- orthorhombic chromium vanadate (Cmmm, #65): DFT-PBE formation energy -2.2 eV/atom
- GeZn2O3 (P3m1): DFT-PBE formation energy -1.1 eV/atom
- YPtIn (P-62m): DFT (LDA) formation energy -1.1 eV/atom
- orthorhombic Hg2ZnSe2Te (Immm, #71): PET-MAD-S 1.6 (machine-learned potential) formation energy -0.2 eV/atom
- rhombohedral MnFe3 (R-3m, #166): PET-OMat-S (machine-learned potential) formation energy 0.1 eV/atom
- rhombohedral TaSi4C5 (R3m, #160): PET-OMat-S (machine-learned potential) formation energy -0.1 eV/atom
- monoclinic CuGaCl4 (P2/m, #10): PBE+D3(BJ) formation energy -0.9 eV/atom
- tetragonal V9Co2As4 (P4/mbm, #127): DFT-PBE formation energy -0.2 eV/atom